compound & case & method & remark & result \\
\hline
Pt$_{2}$Sn$_{3}$ deposited on AlN (0001) & - & r2SCAN & - & interface energy E$_{int}$ 1.79 J/m² \\
CuCl (100) [F-43m] with a Ga$_{2}$AsP (001) [P-4m2] [zincblende (100)] overlayer, coincidence cell 2 & - & r²SCAN+rVV10 with dielectric-dependent hybrid r²SCAN band edges & not checked against measurements & valence band step from CuCl to Ga$_{2}$AsP 0.47 eV; conduction band step from CuCl to Ga$_{2}$AsP -0.73 eV \\
β-Ga$_{1.25}$Al$_{0.75}$O$_{3}$/β-Ga$_{1.5}$Al$_{0.5}$O$_{3}$ heterojunction, strained to β-AlGaO$_{3}$ (001) & - & a dielectric-dependent hybrid with spin–orbit coupling & this method failed a lab check: barrier for holes & valence band step from β-Ga1.5Al0.5O3 to β-Ga1.25Al0.75O3 -0.093 eV \\
V(110) on NiGe(011) (MnP structure) & - & r²SCAN+rVV10 & - & interfacial distance 1.79 Å \\
Zn(0001) on Ga2O3(010) (β-gallia structure) & - & r²SCAN+rVV10 & - & interfacial distance 2.02 Å \\
Ni in place of Ti at the interface of TiSi(101) on Si(001) & 0.84×10¹⁴ per cm² & r2SCAN & another sort of site lies lower; an idealized interface; this method failed its lab check & segregation energy E$_{seg}$ from the TiSi interior -0.53 eV; change in the conduction-band Schottky barrier with dopant segregation (doped − undoped) 0.01 eV \\
ZrSi$_{2}$ deposited on InAlP$_{2}$ (001) & - & r²SCAN with HSE06 band edges & this method failed a lab check: a barrier's change between two contacts on one III–V crystal; this method failed a lab check: a barrier's change between two nitrides or other such compounds on Si or Ge & E$_{c}$ − E$_{F}$ at the interface 1.17 eV; E$_{F}$ − E$_{v}$ at the interface 1.07 eV \\
P212121 BaGeO3(001) on Fm-3m CaSe(100) & - & r²SCAN+rVV10 with HSE06 band edges & - & valence band step from CaSe to BaGeO$_{3}$ -2.91 eV; conduction band step from CaSe to BaGeO$_{3}$ -0.25 eV \\
V$_{2}$O$_{5}$ (001) [P2$_{1}$/m] with a Cs$_{2}$ZrCl$_{6}$ (111) [Fm-3m] overlayer & - & r²SCAN+rVV10 with HSE06 band edges & - & valence band step from V$_{2}$O$_{5}$ to Cs$_{2}$ZrCl$_{6}$ 1.75 eV; conduction band step from V$_{2}$O$_{5}$ to Cs$_{2}$ZrCl$_{6}$ 3.84 eV \\
CuGaTe$_{2}$ (110) [I-42d] with an InGaAs$_{2}$ (112) [P-4m2] [zincblende (110)] overlayer, coincidence cell 2 & - & r²SCAN+rVV10 with HSE06 band edges & not checked against measurements & valence band step from CuGaTe$_{2}$ to InGaAs$_{2}$ -0.14 eV; conduction band step from CuGaTe$_{2}$ to InGaAs$_{2}$ -0.78 eV \\
P4mm BaTiO3(110) on F-43m YPtSb(110) & - & r²SCAN+rVV10 & - & ideal work of separation 1.39 J/m²; closest atomic contact across the interface 2.17 Å; interface dipole potential -0.33 eV \\
Ti$_{3}$Au deposited on Ge (111) & - & r²SCAN with HSE06 band edges & this method failed its lab check & E$_{c}$ − E$_{F}$ at the interface 0.31 eV; E$_{F}$ − E$_{v}$ at the interface 0.34 eV \\
ZnGa$_{2}$O$_{4}$ (100) [Fd-3m] on Nb$_{2}$Se$_{9}$ (001) [P-1] & - & r²SCAN+rVV10 & - & ideal work of separation 0.74 J/m²; closest atomic contact across the interface 2.06 Å; interface dipole potential 0.22 eV \\
LaPd5 on AlGaAs2(110) & - & r²SCAN with HSE06 band edges & this method failed its lab check & E$_{c}$ − E$_{F}$ at the interface 0.99 eV; E$_{F}$ − E$_{v}$ at the interface 0.75 eV \\
P63/mmc InSe(0001) on Fm-3m Cs2PtCl6(111) & - & r²SCAN+rVV10 & - & ideal work of separation 0.19 J/m²; closest atomic contact across the interface 3.56 Å; interface dipole potential 0.26 eV \\
crystalline CuNi on amorphous ZrO2 & - & r2SCAN & a learned potential made the glass; this method failed its lab check & eWF 4.557 eV \\
Pa-3 PtP2(100) on P4mm BaTiO3(100) & - & r²SCAN+rVV10 & - & ideal work of separation 1.06 J/m²; closest atomic contact across the interface 1.63 Å; interface dipole potential 1.15 eV \\
B$_{13}$C$_{2}$ (01-12) [R-3m] on MgGeP$_{2}$ (100) [I-42d] & - & r²SCAN+rVV10 & this method failed a lab check: work of separation & ideal work of separation 2.42 J/m² \\
NiAl (110)/YOF (0001) & - & r²SCAN+rVV10 with HSE06 band edges & - & E$_{c}$ − E$_{F}$ at the interface 2.54 eV \\
P4/mmm PdHg(101) on P63mc ZnO(11-20) & - & r²SCAN+rVV10 & this method failed a lab check: work of separation & ideal work of separation 1.08 J/m² \\
Pt$_{3}$Ta gate on a-Al$_{2}$O$_{3}$ & - & r2SCAN & a learned potential made the glass & vacuum work function of the separated metal slab 4.785 eV; unrelaxed W$_{ad}$ 1.622 J/m² \\
TmTl (111) [Pm-3m] on YOF (0001) [R-3m] & - & r²SCAN+rVV10 & this method failed a lab check: work of separation & ideal work of separation 0.71 J/m² \\
Nb (110) [Im-3m]/BaTiSi$_{3}$O$_{9}$ (0001) [P-6c2] stack & - & r²SCAN+rVV10 with HSE06 band edges & this method failed a lab check: a barrier's change between two metals on one substrate & E$_{c}$ − E$_{F}$ at the interface 0.95 eV; E$_{F}$ − E$_{v}$ at the interface 4.12 eV \\
Y$_{3}$Si$_{5}$ deposited on GaN (0001) & - & r²SCAN with HSE06 band edges & this method failed its lab check & E$_{c}$ − E$_{F}$ at the interface -0.02 eV; E$_{F}$ − E$_{v}$ at the interface 3.18 eV \\
TiGe$_{2}$ deposited on H-terminated diamond (111) & - & r²SCAN with HSE06 band edges & this method failed its lab check & E$_{c}$ − E$_{F}$ at the interface 4.74 eV; E$_{F}$ − E$_{v}$ at the interface 0.55 eV \\
Ta(110) on Sr-ended SrZrO3(101) (orthorhombic perovskite structure) & - & r²SCAN+rVV10 & - & interfacial distance 2.42 Å \\
Nb (110)/monolayer MoSi$_{2}$N$_{4}$ contact & - & r²SCAN+rVV10 & - & work per unit area to rigidly separate the interface 0.483 J/m²; WF of the contact 4.656 eV; vacuum level with the sheet relative to that without it -1.068 eV \\
VSn2 on GaAs(001) & - & r²SCAN with HSE06 band edges & this method failed its lab check & E$_{c}$ − E$_{F}$ at the interface 0.56 eV; E$_{F}$ − E$_{v}$ at the interface 0.67 eV \\
LaZn (111) [Pm-3m] on NaRhO$_{2}$ (0001) [R-3m] & - & r²SCAN+rVV10 & - & closest atomic contact across the interface 2.36 Å; interface dipole potential 2.42 eV \\
Hf$_{3}$Si$_{2}$ deposited on O-terminated diamond (110) & - & r²SCAN with HSE06 band edges & this method failed its lab check & E$_{c}$ − E$_{F}$ at the interface 3.09 eV; E$_{F}$ − E$_{v}$ at the interface 2.21 eV \\
iron substituted for gallium or indium at the interface between In$_{0.25}$Ga$_{0.75}$As and the GaAs(001) substrate & 1.56·10¹⁴ at./cm² & HSE06 & - & relative energy (Ga site in bulk-like GaAs vs. main interface site) 0.11 eV; site energy w.r.t. the main interface site (substituting for Ga, 1st GaAs atomic layer) 0.07 eV; energy difference ΔE (Ga site in the 2nd In$_{0.25}$Ga$_{0.75}$As atomic plane minus main interfacial site) 0.00 eV; relative energy (Ga site in bulk-like In$_{0.25}$Ga$_{0.75}$As vs. main interface site) -0.01 eV \\
Cmcm ZrSi(010) on I4/mmm SnF4(001) & - & r²SCAN+rVV10 & this method failed a lab check: work of separation & ideal work of separation 0.38 J/m² \\